Crystal  Space group  System  Method  ΔM_tot per vacancy [Bohr magnetons]
Zr6O2N  No. 58  neutral nitrogen-site vacancy  DFT (r2SCAN)  0.00